Cs2P3 [Fmmm] by r²SCAN + SOC (remark: The undoped crystal's own electrons and holes change the coefficient by 10 μV/K or more up to 10¹⁸ per cm³ at 900 K, and the second set's often at heavier doping and lower temperature too. Those values hang on the gap, and on giving electrons and holes the same relaxation time. r2SCAN usually makes a gap too narrow. HSE06 gives these bands a gap of 1.37 eV) → S_undoped(600 K) with DOS scattering -141 μV/K, S_undoped(900 K) with DOS scattering -81 μV/K